SevenNet-l3i5 (machine-learned potential) predicts that Br at the S position (Br(S)) in Cu2ZnSnSSe3 (P1) (1 in 4) has a substitutional energy of 0.26 eV.

hybrid DFT (HSE06) predicts that Ag at the Zn position (Ag(Zn)) in SrPtCuZn (R3m) (1 in 8) (remark: doubtful) has a substitutional energy of 0.88 eV.

DFT (r2SCAN) predicts that Al at the Cd position (Al(Cd)) (site 1 of 3) in MgCd3Hg3S7 (P1) (1 in 6) has a substitutional energy of -0.46 eV.

MACE-MPA-0 (machine-learned potential) predicts that Cr at the Fe position (Cr(Fe)) in Li2FeBr4 (Cmmm) (1 in 4) has a substitutional energy of -0.76 eV.

BEEF-vdW gives Sb at the Pd position (Sb(Pd)) (9-fold site) in Pd3S (Cmcm) (1 in 24) (remark: doubtful: it includes the strain energy of another functional's geometry) a substitutional energy of 0.45 eV.

MACE-MPA-0 (machine-learned potential) predicts that Cu substituting for Ag (site 2 of 2) in KAgCdSe2 (P-1) (1 in 6) has a substitutional energy of 0.00 eV.

MACE-MPA-0+D3(BJ) (machine-learned potential) gives P at the Te position (P(Te)) (site 3 of 3) in In4Ga2Te3Se3 (P3m1) (1 in 9) a substitutional energy of 0.88 eV.

DFT-LDA predicts that Cl at the Se position (Cl(Se)) (site 2 of 2) in Y5SbSe4 (C2/m) (1 in 20) (remark: doubtful: it includes the strain energy of another functional's geometry) has a substitutional energy of 0.96 eV.

SevenNet-0 (machine-learned potential) predicts that Sn substituting for Al in VMnFeAl (F-43m) (1 in 8) has a substitutional energy of 1.33 eV.

optB88-vdW gives Pb substituting for Sn in NbMoSn4 (I4/mcm) (1 in 16) (remark: doubtful: it includes the strain energy of another functional's geometry) a substitutional energy of 0.57 eV.

DFT (PBEsol) gives Cl at the O position (Cl(O)) (next to 2 B) in YBO2Se (Cmc21) (1 in 12) a substitutional energy of 6.06 eV.

PET-OMat-S (machine-learned potential) predicts that S at the Se position (S(Se)) (site 1 of 3) in Cr7Se8 (C2/m) (1 in 16) has a substitutional energy of -0.15 eV.

DFT-LDA predicts that Sb at the Se position (Sb(Se)) (site 1 of 3) in Nb2Mo2S5Se3 (P1) (1 in 6) (remark: doubtful: it includes the strain energy of another functional's geometry) has a substitutional energy of 1.61 eV.

DFT (r2SCAN) predicts that Ca at the Sn position (Ca(Sn)) in L12 Pt3Sn (1 in 8) has a substitutional energy of -1.11 eV.

rVV10 predicts that Cl at the S position (Cl(S)) (next to 2 In and 1 Sc) in ScInS3 (Cc) (1 in 18) has a substitutional energy of 0.15 eV.

DFT-LDA gives Cd substituting for Zn (4-fold site) in Zn2HfO4 (Imma) (1 in 8) (remark: doubtful: it includes the strain energy of another functional's geometry) a substitutional energy of 0.90 eV.

DFT (r2SCAN) gives Ga substituting for Se in Ni3Se4O10Cl2 (C2/m) (1 in 8) (remark: not the ground state) a substitutional energy of -0.85 eV.

WC predicts that Fe substituting for Cu in Ru2NiCu (P4/mmm) (1 in 9) (remark: doubtful: it includes the strain energy of another functional's geometry) has a substitutional energy of -0.52 eV.

DFT (PBEsol) gives Co substituting for Ru (site 2 of 3) in Y4Ru3Rh (P4/mmm) (1 in 12) a substitutional energy of 0.25 eV.

hybrid DFT (HSE06) gives Mn substituting for As in CdAs2 (I4122) (1 in 16) (remark: doubtful: it includes the strain energy of another functional's geometry) a substitutional energy of 1.91 eV.

DFT (r2SCAN) predicts that P at the C position (P(C)) in Sc4C2SSe (P-6m2) (1 in 8) has a substitutional energy of -1.23 eV.

MACE-MPA-0 (machine-learned potential) gives substitutional Ca (Ca(Ag)) (site 2 of 2) in 4H hexagonal Ag (1 in 36) a substitutional energy of -0.60 eV.

DFT-LDA gives Bi at the Se position (Bi(Se)) (site 1 of 5) in Ge8SSe7 (Cm) (1 in 14) (remark: doubtful: it includes the strain energy of another functional's geometry) a substitutional energy of 1.68 eV.

SevenNet-l3i5 (machine-learned potential) gives Ga at the Al position (Ga(Al)) (next to 8 Ni) in Ni3CuAl4 (Pmmm) (1 in 16) a substitutional energy of 0.61 eV.